Calculated properties

* La3Se4(110) surface (space group I-43d, no. 220), outermost layer La, subsurface Se: r2SCAN+rVV10 WF 2.30 eV
* UCaBa2O6(001) surface (space group P2_1/c, no. 14), outermost layer O, subsurface 2 Ba, from the bulk band edges: DFT-r2SCAN CBM depth below vacuum 1.70 eV
* Mg2Ge3O8 (space group C2/m, no. 12), Al-on-Mg substitution, optimal growth conditions for forming the defect: r2SCAN with HSE06 band edges (remark: further charges may be stable) charge-state +1 formation energy (E_F at the VB maximum) -2.67 eV, charge-state -1 formation energy (E_F at the VB maximum) 7.99 eV
* Ga2ZnSiAs4 (space group I-42m, no. 121), vacancy on the Ga sublattice: r2SCAN with HSE06 band edges (remark: further charges may be stable) trap level E_t − E_v (2+/+) 0.18 eV, trap depth E_c − E_t (2+/+) 1.50 eV, trap level E_t − E_v (+/2-) 0.46 eV, trap depth E_c − E_t (+/2-) 1.22 eV, trap level E_t − E_v (2-/3-) 0.81 eV, trap depth E_c − E_t (2-/3-) 0.87 eV